First-principles data

r2SCAN+rVV10 gives orthorhombic AgInS2 a formation energy from the elements of -0.6 eV/atom. r2SCAN+rVV10 predicts that AlHSe (C2/c) has a formation energy from the elements of -0.6 eV/atom. DFT-r2SCAN gives MnGeF8 (Imm2) a formation energy from the elements of -2.5 eV/atom. r2SCAN+rVV10 gives SrPt2Bi2 (P2_1/m) a formation energy from the elements of -0.6 eV/atom. r2SCAN+rVV10 gives NH4FeS2 (C2/m) a formation energy from the elements of -0.5 eV/atom. r2SCAN+U gives Li5Al3Mo2O10 (C2/m) a formation energy from the elements of -2.6 eV/atom. DFT-r2SCAN predicts that NaCoPt2O6 (R3) has a formation energy from the elements of -1.0 eV/atom. DFT-r2SCAN gives NiAs-type RhBi (P63/mmc) a formation energy from the elements of -0.2 eV/atom. DFT-HSE06 gives high tridymite (SiO2) a formation energy from the elements of -2.9 eV/atom. As measured, SiO2 (alpha, P3121) has a formation enthalpy of -910.94 kJ/mol (298 K). DFT-r2SCAN predicts that MgPd2In (Fm-3m) has a formation energy from the elements of -0.7 eV/atom. DFT-PBE predicts that Pr2SiB5 (Cmmm) has a formation energy from the elements of -0.5 eV/atom. DFT-r2SCAN gives ordered K1.5Na0.5O (P4_2/mcm) a formation energy from the elements of -1.2 eV/atom. optB86b-vdW gives B2F4 (P21/c) a formation energy from the elements of -2.4 eV/atom. DFT-r2SCAN gives K2ZnP2 (Cmc21) a formation energy from the elements of -0.5 eV/atom. r2SCAN+U+rVV10 predicts that CoRuCl6 (R3) has a formation energy from the elements of -0.8 eV/atom. DFT-r2SCAN predicts that Pm2Bi4O9 (C2/m) has a formation energy from the elements of -2.0 eV/atom.